First-principles data

rhombohedral platinum cobalt oxide PtCoO₂ in No. 166, delafossite structure, uniaxial tension along [101̄0], all other stress components relaxed
functional: DFT (r2SCAN)
minimum eigenvalue of the acoustic tensor at 17.5% tensile strain: 35.4 GPa